With RPBE on r2SCAN+rVV10 geometries, we obtain for a ferroelectric Pca2_1 Hf₀.₅Zr₀.₅O₂(001) film sandwiched between Mo(110) electrodes under short-circuit conditions (8 cation planes thick, ordered alloy, bcc Mo strained to fit the film, abrupt single-domain model, polarization counted from cubic fluorite, with Zr in place of all the outermost cations at its top interface, polarized away from the top interface) (remark: not checked against measurements) an internal electric field along the film normal (positive along the polarization) of -1.6 MV/cm.
Calculations on hydrolysis of the Si–N bond in the silicon nitride cluster model SiF₃-N(SiH₃)₂ by water in aqueous solution (cluster-continuum, 1 added explicit waters, pure H2O, addition–elimination via an adduct) with PBE0-D3(BJ)/SMD//B3LYP-D4 (remark: this method missed its lab check; the vibrations don't confirm a saddle) yield a G_rel of the 1st TS (forming Si–O bond, 25 °C, zero at separated reactants) of 31.0 kJ/mol.
Calculations on a slab model of the orthorhombic Pca21 HfO₂ (101) surface (free-standing, 8 cation layers) (c is the polar axis, O adatoms bound as peroxide, 3 per 36 Å² on each surface) with LDA on r2SCAN+rVV10 geometries (remark: not checked against measurements; includes the effect of the field from its faces' net charge; the bare film is only metastable) yield an E_ads per O bound as peroxide (vs. bare film + O₂, negative if favorable) of -0.099 eV.
With PBEsol ΔSCF on r2SCAN geometries, we obtain for Ta on Hf's site next to interstitial H in HfZrO4 (space group Pc) (polar orthorhombic phase, Hf and Zr in alternate (001) planes, charge -2, atom: O with 2 Zr at 2.16 to 2.29 Å, 1 Hf at 2.23 Å and 1 Ta at 2.27 Å, 2.3 Å from the defect) (remark: such values missed their lab check) an O 1s core-level shift relative to the same site in the perfect crystal of -0.54 eV and an O 1s binding energy minus its site-averaged value in the defect-free lattice of -0.31 eV.
Calculations on the Mg-vacancy pair (MgAl–VO) in theta-Al₂O₃ (global-minimum configuration found for each charge state) with HSE06 (remark: not checked against measurements) yield a formation energy relative to the unstrained crystal at -1.5% hydrostatic volume strain, charge -1, Fermi energy at the valence band edge of 46 meV, a formation energy relative to the unstrained crystal at +1.5% hydrostatic volume strain, charge -1, Fermi energy at the valence band edge of -53 meV, a ΔE_form (-2% biaxial strain, (001) plane, q = -1, E_F at VBM) of 41 meV, a ΔE_form (+2% biaxial strain, (001) plane, q = -1, E_F at VBM) of -90 meV, a change in defect formation energy at -1% strain under uniaxial stress along [100], charge state -1, Fermi level at the VBM of 23 meV and a change in defect formation energy at +1% strain under uniaxial stress along [100], charge state -1, Fermi level at the VBM of -26 meV.
Calculations on the band of the Al-O stretch of O bonded to Al and Hf (mixed with the Hf-O stretch of O bonded to Al and Hf; one mode per cell) at the reacting site after the step O-H* + Hf(NMe2)4 → O-Hf(NMe2)3* + HNMe2 on AlN(10-10) passivated with one OH group on every outermost Al and one H atom on every outermost N (simulation cell of 0.9 nm²) with PBEsol (remark: not checked against measurements; the product may have lower forms; rough, from few k-points) yield a sum of the two in-plane components of the infrared intensity per cell of 150 km/mol.
With r²SCAN, we obtain for an O atom (bonded to 4 In; 2.61 Å from the defect) at interstitial H (charge +1; as a hydroxyl; nearest metals Zn at 2.5 Å, Zn at 2.6 Å, Zn at 2.6 Å, In at 2.6 Å and In at 2.8 Å) in amorphous In-Zn mixed oxide with a molar In-to-Zn ratio of 1:1 (remark: such values missed their lab check; a learned potential made the glass) a ¹⁷O NMR quadrupolar coupling parameter C_Q of 2.44 MHz and an EFG asymmetry parameter η of 0.08.
Calculations on an H atom (neighbours Zn at 1.74 Å (which has 3 O), In at 2.00 Å (5 O); nearest O at 2.67 and 2.87 Å) at an O vacancy holding one H (charge +1; as H on metal; the missing O was bonded to 2 In and 1 Zn; nearest metals Zn at 2.0 Å, In at 2.1 Å, In at 2.5 Å, Zn at 2.8 Å and Zn at 3.2 Å) in amorphous In-Zn mixed oxide with a molar In-to-Zn ratio of 1:5 with HSE06 on r2SCAN geometries (remark: such values missed their lab check, which had only other elements; a learned potential made the glass) yield a C_Q(²H) of 0.057 MHz and an EFG asymmetry parameter η of 0.17.
With r2SCAN+rVV10//rev-vdW-DF2, we obtain for vtms adsorbed on Al/Cu-terminated η2-CuAl(001) (axes b < c < a) (vtms: vinyltrimethylsilane, SiC5H12) (remark: the same calculation in rev-vdW-DF2 missed its lab check) a binding energy to the surface (negative if bound) of -1.67 eV and a formation energy referenced to gas-phase CH₄, SiH₄ and H₂ of 1.80 eV.
Calculations on cyclo[CH(SiH)CHCHCHCH]* → cyclo[CH(Si)CHCHCHCH]* + H* on the Si-terminated (110) surface of Mo₅Si₃ with rev-vdW-DF2 (remark: this method missed its lab check) yield an activation energy (E_a) relative to the adsorbed reactant state of 0.51 eV.
With r2SCAN+rVV10, we obtain for an unsupported (100) film of bct (P42/mnm) ZnO, 6 cation layers thick (2×1 slab with H₂O adsorbed on both sides, 4 per 36 Å² on each, indexed to a 5.5 × 5.5 × 3.3 Å cell) (remark: not checked against measurements; some molecules are loosely bound and turn easily; sensitive to the arrangement of H; the k-mesh can miss a band edge) an electron affinity from the bulk CBM, averaged over both surfaces of 4.69 eV.
Calculations on a parallel bilayer of CdCl2 on GaSe with its upper layer shifted 7/12 of the cell's long diagonal from AbbA AbC stacking (stacking letters from the bottom up, uppercase anions and lowercase cations, common strained lattice, AbbA BcA at a shift of 1/3) with r2SCAN+rVV10 (remark: not checked against measurements) yield an interlayer sliding energy relative to the AbbA BcA registry of 6.72 meV per unit cell, a vertical distance between the nearest atomic planes of adjacent layers of 3.230 angstrom and a ΔV (top vacuum − bottom vacuum) of 48.7 mV.
With HSE06 on r2SCAN geometries, we obtain for β-Ga2O3 (C2/m) with Re on 8.33% of the Ga sites (3.2×10²¹ cm⁻³) (periodic array of neutral dopants, site beside 6 O, at the undoped r2SCAN lattice, no spin-orbit coupling) (remark: not checked against measurements) a VBM shift upon doping, with host-core alignment of -0.082 eV, a remaining spectral weight at the top of the valence band of 96 %, a percentage contribution of rhenium to the valence band maximum (VBM) of 0.3 %, a VB edge exchange splitting (minority spin minus majority spin) of 0.069 eV, a dopant-induced CB edge shift (host-core reference) of 0.229 eV and a remaining spectral weight at the bottom of the conduction band of 85 %.
With PBEsol, we obtain for the band of the antisymmetric deformation of CH3 bonded to Si (6 modes per cell) at the reacting site before the step O-SiMe3* + HfCl4 → O-HfCl3* + SiMe3Cl (earlier: SiMe3(NMe2) binds at O-H and loses NMe2 as HNMe2) on α-cristobalite SiO₂(101) with a single-silanol density of 4.9 nm⁻² (simulation cell of 1.6 nm²) (remark: not checked against measurements) an out-of-plane IR intensity per cell of 11 km/mol.
With rev-vdW-DF2, we obtain for gaseous Hf(C14H18)2 (from the crystalline phase in C2221 with Z_prim = 8) an electric dipole moment of 0.00 D and a mean Hf-C bond length of 2.496 angstrom.
With harmonic transition-state theory on r2SCAN+rVV10//rev-vdW-DF2, we obtain for the reaction MoCp2Cl2* → Mo(cyclo[CCHCHCHCH])CpCl2* + H* on Mo(110) precovered with 24.0 B per nm² (A = 1.75 nm²) (remark: the same calculation in rev-vdW-DF2 missed its lab check on clean surfaces' barriers; the barrier may be too high, as the path starts above the reactants' lowest state; the search may have missed a lower arrangement of the layer; may be too fast, as any rise to the separated fragments isn't counted; further bonds break past the saddle) a lg(k_fwd/s⁻¹) at 200 °C of -2.1, a lg(k_fwd/s⁻¹) at 300 °C of 0.5, a lg(k_fwd/s⁻¹) at 400 °C of 2.4 and a log10 of the reaction probability per gas-surface collision at 300 °C of -0.2.